DFT results

- LaRhBi [P-62m]: r2SCAN meta-GGA ε″ (interband, 3 eV) 20, ε″ (interband, 5 eV) 9.9
- NbW3S8 [Pmm2]: r2SCAN+rVV10 ε″ (interband, 0.5 eV) 7.2, ε″ (interband, 0.75 eV) 5.8, ε″ (interband, 1 eV) 1.3, ε″ (interband, 1.25 eV) 0.61, ε″ (interband, 1.5 eV) 0.30, ε″ (interband, 2 eV) 3.0
- In3Ga4Sn4 [Amm2]: r2SCAN meta-GGA ε″ (interband, 0.5 eV) 295, ε″ (interband, 0.75 eV) 161, ε″ (interband, 1 eV) 99, ε″ (interband, 1.25 eV) 64, ε″ (interband, 1.5 eV) 44, ε″ (interband, 2 eV) 21
- L12 ScAl3: r2SCAN meta-GGA ε″ (interband, 3 eV) 20, ε″ (interband, 5 eV) 12